PBEsol0 run on WS2 (tungsten disulfide), sheet finished: CBM depth below vacuum = 3.5 eV